Simulation summary

compound  symmetry  case  method  remark  result
Ti2SnPb3O9  Cm  -  LAK  doubtful  electron effective mass 1.52 electron masses
SnGe3Se4  Pm  +2% uniaxial strain along [100], other dimensions held  HSE06@PBE  -  calculated smallest direct gap 1.417 eV